## reaction Ru(dmbd)* + O* → Ru(CH3C(CH2)C(CH2)CH2)* + OH* on Ru(10-15), dmbd: 2,3-dimethylbutadiene
harmonic transition-state theory on RPBE//rev-vdW-DF2 results
log10 of the forward rate coefficient in s⁻¹ per surface site at 200 °C, for unit coverages of the reactants: -3.2
log10 of the forward rate coefficient in s⁻¹ per surface site at 300 °C, for unit coverages of the reactants: -0.5
log10 of the forward rate coefficient in s⁻¹ per surface site at 400 °C, for unit coverages of the reactants: 1.5
log10 of the reverse rate coefficient in s⁻¹ per surface site at 300 °C, for unit coverages of the reacting species: -1.7